With r2SCAN, we obtain for an O atom (bonded to 1 In and 3 Zn; 2.74 Å from the defect) at interstitial H (charge -1; as H on metal; nearest metals In at 1.9 Å, In at 2.0 Å, Zn at 3.3 Å, Zn at 3.3 Å and Ga at 3.3 Å) in glassy InGaZnO4 (remark: not checked against measurements; a learned potential made the glass; usually not the lowest form at this charge; without the cell's charged background, about 0.2 eV higher per unit of positive charge; with the core hole its sign may differ) an initial-state O 1s binding-energy shift (relative to its element's mean in the defect-free film) of -0.36 eV and an initial-state O 1s binding-energy shift (relative to the same atom without the defect) of -0.27 eV.